Simulation summary

Compound; Case; Functional; Remark; Result
gas-phase dissociation Mg(EtCp)(OH)⁺ → Mg(EtCp)⁺ + OH; -; ωB97M-V//ωB97X-D3(BJ); not checked against measurements; 0 K dissociation energy 2.91 eV
amorphous In-Zn-O with In:Zn = 2:1; "In atom (with a share of the trapped electrons; neighbours O at 2.14, 2.18, 2.21 and 2.33 Å; nearest metal In at 2.94 Å; 1.91 Å from the defect) at an O vacancy (charge 0; the missing O was bonded to 2 In and 1 Zn; nearest metals In at 1.5 Å, In at 1.9 Å, Zn at 2.1 Å, Zn at 3.6 Å and In at 3.6 Å)"; HSE06 ΔSCF on r2SCAN geometries; "not checked against measurements; a learned potential made the glass; includes a lasting rearrangement of the glass"; In 3d binding energy relative to the average for indium in the defect-free film -0.51 eV
bare anatase TiO2(101); "surface Ti atom (bonded to 5 O and H; 0.8 Å below the adsorbate-free surface's top heavy atom) beside intact adsorbed SiH3(NiPr2), coverage 0.86 per nm²"; PBEsol ΔSCF on r2SCAN+rVV10 geometries; "its lab check passed, but had no case like this; its calibration, in a metal, may not carry over; less sure, as electrons probably drifted into a level that the hole pulls down; less sure for a transition metal in a compound"; Ti 2p3/2 binding energy (referenced to the vacuum level of the adsorbate-free surface, calibrated to one measured line) 462.83 eV
the aqueous oxidation of the Ge-Ge bond of Ge(OH)3-GeH3 (a cluster model of germanium) by ClO⁻; 3 further explicit waters, etchant at 1 mol/L, one-step oxidation; r2SCAN-D4/SMD//B3LYP-D4; "this method missed its lab check; only the oxidant's O transfer was searched, and its Cl transfer may be much faster; ωB97M-V's barriers for Ge and SiGe are far above those from measured etch rates"; "overall free-energy barrier ΔG‡ (25 °C, largest climb from the reactants or any earlier minimum) 36.9 kJ/mol; log₁₀(k_TST/s⁻¹) per bond (25 °C, [etchant] = 1 M) 6.3"